{"formula": "AsTe2(0001) slab", "sg": "No. 164", "case": "10.9 Å thick", "xc": "HISS", "work function [eV]": 5.47}
{"formula": "SrCF(0 1 0) slab", "sg": "No. 12", "case": "4.1 Å thick", "xc": "r2SCAN+rVV10", "computed smallest direct gap [eV]": 3.910}
{"formula": "Si8C5Ge3", "sg": "No. 8", "case": "point defect P(Ge) (site 1 of 3), 1-in-6 replacement", "xc": "BEEF-vdW", "remark": "doubtful: it includes the strain energy of another functional's geometry", "substitution energy [eV]": -0.74}
{"formula": "Pt5Sn", "sg": "C2/m", "case": "(100) surface, 12.5 Å film", "xc": "HSE06", "remark": "doubtful: it includes the strain energy of another functional's geometry", "surface energy [J/m²]": 1.80}
{"formula": "Pb4Sn3S7", "sg": "No. 8", "case": "neutral point defect Sn(Pb) (site 3 of 4), 42-atom supercell", "xc": "HSE06", "computed widest gap near the Fermi level [eV]": 0.235, "computed gap between filled and empty levels [eV]": 0.235}
{"formula": "Ge5Si2C", "sg": "Cmm2", "case": "neutral Ge interstitial, 32-atom cell", "xc": "HSE06", "density of states within about 0.4 eV of the Fermi level [states/eV per atom]": 0.188}
{"formula": "YScAuAg(1 1 0) slab", "sg": "No. 99", "case": "9.7 Å thick", "xc": "r2SCAN", "density of states within about 0.2 eV of the Fermi level [states/eV per atom]": 0.842}
{"formula": "CaLaPt4Sn2", "sg": "No. 187", "case": "point defect Sb(Sn), 1-in-8 replacement", "xc": "BEEF-vdW", "remark": "doubtful: it includes the strain energy of another functional's geometry", "substitution energy [eV]": 0.09}
{"formula": "Ti2VO6", "sg": "No. 136", "case": "neutral point defect Va(O) (site 1 of 2), 36-atom supercell", "xc": "PBEsol", "mean outward shift of the defect site's first shell of neighbours [Å]": 0.329, "largest shift of a host atom [Å]": 0.386}
{"formula": "CaZrIr2Al(1 0 0) slab", "sg": "No. 119", "case": "4.2 Å thick", "xc": "r2SCAN", "work function [eV]": 3.38}
{"formula": "Hf4AlC2Se(11-20) slab", "sg": "No. 187", "case": "6.6 Å thick", "xc": "PBEsol", "work function [eV]": 3.49}
{"formula": "luzonite (Cu3AsS4)", "case": "point defect Pb(Cu) (site 1 of 2), 1-in-15 replacement", "xc": "MS-B86bl", "density of states within about 0.4 eV of the Fermi level [states/eV per atom]": 0.211}